{"formula": "SrSiAsP", "sg": "I212121", "xc": "PET-OMat-S (machine-learned potential)", "K_0 [GPa]": 49}
{"formula": "Ga2S5", "sg": "No. 87", "xc": "DFT (PBEsol)", "remark": "doubtful", "directionally averaged hole effective mass (harmonic mean) [m_0]": 0.758}
{"formula": "KRbZnSnTe4", "sg": "No. 23", "xc": "r2SCAN meta-GGA", "remark": "doubtful", "average ε_∞": 6.653, "n_∞ (orientational average)": 2.579}
{"formula": "Ba4P2O", "sg": "No. 64", "case": "+0.5% biaxial strain parallel to (001)", "xc": "r2SCAN meta-GGA", "elastic strain energy [meV per atom]": 0.291, "average of the two in-plane principal stresses (tension taken as positive) [GPa]": 0.295}
{"formula": "Pb5S2Se2Te", "sg": "No. 160", "xc": "r2SCAN meta-GGA", "remark": "without LO-TO splitting", "highest Γ-point phonon frequency [cm^-1]": 221}
{"formula": "GaAlSb2", "sg": "No. 115", "xc": "B3PW91", "calculated bandgap [eV]": 1.37}
{"formula": "SrCu", "sg": "No. 166", "xc": "HISS+SOC", "cell volume per atom [A^3/atom]": 32.6}
{"formula": "POFCl2", "sg": "No. 14", "case": "P = 8 GPa", "xc": "HSE06+D3(BJ)", "calculated bandgap [eV]": 7.29}
{"formula": "ZrSi4C5", "sg": "No. 82", "xc": "DFT (PBEsol)", "formation energy [eV per atom]": -0.11}
{"formula": "Mg2Zr2Cd", "sg": "I4/mmm", "xc": "MACE-MPA-0 (machine-learned potential)", "cell volume per atom [A^3/atom]": 21.9}
{"formula": "PtPdGe4", "sg": "No. 123", "xc": "DFT (PBEsol)", "crystallographic density D_x [g/cc]": 9.122, "⟨d_NN⟩ [Å]": 2.595, "length of lattice vector a [Å]": 4.225, "unit cell dimension c [Å]": 6.038, "mean Ge-site bond distance (CN = 4) [Å]": 2.596}
{"formula": "MgTi2C", "sg": "No. 166", "xc": "r2SCAN meta-GGA", "formation energy [eV per atom]": -0.59}